Computed values

With r²SCAN, we obtain for Mo2Mn3Si (P63/mmc) a formation energy of -0.15 eV/atom.

Calculations on MnSn2SbO8 (Cmmm) with r2SCAN + spin-orbit coupling yield a magnetic anisotropy constant of 0.22 MJ/m³ and a magnetic anisotropy energy of 0.19 meV per magnetic atom.

With HSE, we obtain for TlAgBe2F6 (C2/c) a calculated least direct gap of 5.39 eV, a calculated band gap with spin-orbit coupling of 5.12 eV and a calculated least direct gap with spin-orbit coupling of 5.21 eV.

Calculations on In12GaSn3 (P4/mmm) with r²SCAN yield an interband ε2 (0.5 eV) of 113, an interband ε2 (0.75 eV) of 76, an interband ε2 (1 eV) of 42, an interband ε2 (1.25 eV) of 48, an interband ε2 (1.5 eV) of 37 and an interband ε2 (2 eV) of 19.

Calculations on Rb2AgSb (Cmcm) with r2SCAN+rVV10 yield an electron density of states mass of 0.52 m_e, an effective density of conduction states at 300 K of 9.3e+18 per cm³, a distance to the next conduction band of 0.18 eV, a hole mass of 3.1 m_e, a hole density of states mass of 6.9 m_e and an effective density of valence states at 300 K of 4.5e+20 per cm³.

Calculations on ErCu(TeO3)2Cl (P21/c) with r2SCAN shifted to the HSE06 gap yield a refractive index at long wavelengths of 1.92, an electronic permittivity of 3.69, a refractive index at 589 nm of 1.96, a birefringence at long wavelengths of 0.164, a birefringence at 589 nm of 0.182 and a Abbe number of 32.

With r²SCAN, we obtain for SrGaSn (P3m1) a nearest neighbours (Ga–Sn) of 2.69 Å and a nearest neighbours (Sr–Ga) of 3.28 Å.

With r²SCAN, we obtain for ErZnIn (P63/mmc) a states at the Fermi level per eV per atom of its element (Er 5d) of 1.19, a states at the Fermi level per eV per atom of its element (Zn 3d) of 0.021, a states at the Fermi level per eV per atom of its element (In 5s) of 0.009 and a states at the Fermi level per eV per atom of its element (In 5p) of 0.40.

With r²SCAN, we obtain for CaAgIn4 (Cmcm) an interband ε2 (0.5 eV) of 109, an interband ε2 (0.75 eV) of 82, an interband ε2 (1 eV) of 61, an interband ε2 (1.25 eV) of 50, an interband ε2 (1.5 eV) of 43 and an interband ε2 (2 eV) of 24.

With r2SCAN+rVV10, we obtain for LaPdBi2 (P4/nmm) a resistivity times mean free path along worst axis of 41.3 ×10⁻¹⁶ Ω m².

With r²SCAN, we obtain for PdPtBi2 (P-3m1) an interband ε2 (3 eV) of 11 and an interband ε2 (5 eV) of 6.5.

Calculations on BaPd4In6 (P-6m2) with r²SCAN yield a plasma frequency of 4.81 eV, a rms Fermi velocity of 7.68 ×10⁵ m/s, a resistivity times mean free path of 17.3 ×10⁻¹⁶ Ω m², a lowest plasma frequency of 3.82 eV, a highest plasma frequency of 6.33 eV and a resistivity times mean free path along best axis of 10.7 ×10⁻¹⁶ Ω m².

With r2SCAN+rVV10, we obtain for Fr2B2S5 (Cmcm) an electrons per atom (filled shells, B 2p) of 2.3, an electrons per atom (filled shells, S 3p) of 4.5 and a band centre from the valence band top (filled shells, S 3p) of -2.74 eV.

Calculations on Ni12AlSb3 (P4/mmm) with r²SCAN yield a reflectance (450 nm) of 50 %, a reflectance (550 nm) of 61 %, a reflectance (633 nm) of 67 % and a reflectance (650 nm) of 68 %.

With r²SCAN, we obtain for EuCo2Si2 (I4/mmm) an elastic constant (C11) of 246 GPa, an elastic constant (C12) of 76.2 GPa, an elastic constant (C13) of 69.5 GPa, an elastic constant (C33) of 135 GPa, an elastic constant (C44) of 107 GPa and an elastic constant (C66) of 113 GPa.

Calculations on Au6Zn5Ga (Cmmm) with r²SCAN yield a colour CIELAB (L*) of 87, a colour CIELAB (a*) of 1, a colour CIELAB (b*) of 1 and a colour CIELAB (C*) of 2.

Calculations on Sr8Rh2Pd (P-1) with r²SCAN yield a states at the Fermi level per eV per atom of its element (Sr 4d) of 0.46, a states at the Fermi level per eV per atom of its element (Rh 4d) of 0.41 and a states at the Fermi level per eV per atom of its element (Pd 4d) of 0.037.

Calculations on Zr6Cu16Al7 (Fm-3m) with r²SCAN yield a unscreened plasma energy of free electrons of 2.06 eV, a lowest plasmon of 15.87 eV, a plasmonic quality −ε1/ε2 at 633 nm of 0.18, a sunlight absorbed by an opaque piece of 40 %, a daylight through a 10 nm film of 24 % and a mean interband ε2 from 800 to 2500 nm of 54.

Calculations on Ba2MnTiO6 (R-3m) with r2SCAN+U yield an electrons per atom (filled shells, O 2p) of 5.1 and a band centre from the valence band top (filled shells, O 2p) of -2.15 eV.

Calculations on RaSrAs6 (Cm) with r2SCAN+rVV10 yield a resistivity times mean free path along worst axis of 966 ×10⁻¹⁶ Ω m².

Calculations on AgMg2NpO6 (R3) with r²SCAN yield a mean Bader charge (Ag) of 0.80 e, a mean Bader charge (Mg) of 1.77 e, a mean Bader charge (Np) of 2.85 e and a mean Bader charge (O) of -1.20 e.

With r²SCAN, we obtain for FeNi3Al (C2/m) a resistivity times mean free path along worst axis of 15.9 ×10⁻¹⁶ Ω m² and a spin polarisation of current of 71 %.

With r2SCAN shifted to the HSE06 gap, we obtain for NaPa(AsO4)2 (I-4m2) an onset of direct absorption at 1 per μm of 4.74 eV, a calculated onset above band gap of 0.08 eV, an onset of direct absorption at 10 per μm of 4.80 eV, a direct absorption at 589 nm of 0.00 per μm and an efficiency of an ideal solar cell 0.5 μm thick by direct absorption of 0.0 %.

With r2SCAN+rVV10, we obtain for La2PS (P4/mmm) a states at the Fermi level of 0.34 per eV per atom.